Computed values

Calculations on AgZnGaSe3 [Cm] with r²SCAN+D3(BJ) yield an average volume per atom of 23.8 Å³ per atom.